DFT results

At the r2SCAN level, RbHS (space group Cmcm) shows a static dielectric constant of 5.7. Experimentally, ZrB2 (P6/mmm) has a formation enthalpy of -308.78 kJ/mol. At the LDA level, AlB2-type ZrB₂ shows a formation energy of -1.10 eV per atom. According to PET-OMAD-S (machine-learned potential), LaTa2Ru3 (space group P4/mmm) has a shear modulus (Hill average) of 60.03 GPa, a Young's modulus (Hill average) of 161.1 GPa, an elastic constant C11 of 316.5 GPa, an elastic constant C12 of 114.3 GPa, an elastic constant C13 of 93.71 GPa and an elastic constant C33 of 292.8 GPa. According to r2SCAN, the nickel zinc silicide NiZn₂Si (space group I4̄m2) has a formation energy of -0.02 eV per atom.